Calculations on Al_Pt (site 3 of 4) in SnPt4S7Se3 (P3m1) (1-in-12 replacement) with DFT (LDA) (remark: doubtful: it includes the strain energy of another functional's geometry) yield a substitution energy of -1.60 eV.
Calculations on the (100) InGaPSb surface (Pmm2) (slab thickness = 6.3 Å) with DFT-HSE06 yield a calculated direct gap Eg,dir of 0.796 eV.
Calculations on L12 PtNi3 (Pm-3m) with r2SCAN-L yield a D(E) averaged from about 0.4 eV below to about 0.4 eV above EF of 1.339 states/eV per atom, a spin polarization P close to the Fermi level of -60.63 % and a largest local spin magnetic moment μ_spin of 0.749 Bohr magnetons.
With DFT-PBEsol, we obtain for the (110) surface of TiW4 (I4/m) (10.0 Å film) a specific surface energy of 4.07 J/m^2.
With vdW-DF-cx, we obtain for Ge2SbSe3 (P-1) a D(E) averaged from about 0.4 eV below to about 0.4 eV above EF of 0.238 states/eV per atom.
Calculations on the (001) surface of BaScAuTe3 (P21/m) (9.6 Å film) with HSEsol (remark: doubtful: it includes the strain energy of another functional's geometry) yield a specific surface energy of 0.33 J/m^2.
Calculations on the (001) Ca4FeO5 surface (I4/m) (slab thickness = 9.4 Å) with HISS (remark: doubtful: this k-mesh is coarse for a metal) yield an EA of 0.85 eV.
With DFT-PBEsol, we obtain for Bi substituting for Ta (site 2 of 2) in Ta3W4Mo (P4/mmm) (1 in 12) a substitution energy of 3.54 eV.